Q: What does GFN1-xTB (tight binding) give for c-boron arsenide (+2% biaxial strain in the (110) plane)?
A: The lowest Γ-point phonon frequency excluding acoustic modes (imaginary reported as negative) is 659.5 cm^-1.

Q: What does HSE06 give for PtPbS$_2$Se$_2$ (#44) (remark: doubtful: it includes the strain energy of another functional's geometry)?
A: The formation energy is -0.25 eV per atom.